Calculated properties

Al<sub>3</sub>O<sub>3</sub>N with an amorphous structure, one Ne atom, at one cell's lowest site, centred 2.18 Å from the nearest atom of the undisturbed glass, closest contact Ne to Al 2.27 Å; rev-vdW-DF2 on r²SCAN+rVV10 geometries (remark: not checked against measurements; a learned potential made the glass); solution energy (relative to the free gas, negative if bound): 0.83 eV
palladium silicide (Pd<sub>2</sub>Si) in P-62m, interstitial Ir atom; r2SCAN (remark: not checked against measurements; it pushes an atom of Pd off its site); Ir defect formation energy (reference: elemental bulk Ir): 0.45 eV